Ag6AsPS8 [Pm] was studied in r²SCAN+D4, where its ΔH_mix relative to Ag3PS4 (Pmn21) and Ag3AsS4 (Pmn21) equals 0.982 meV/atom.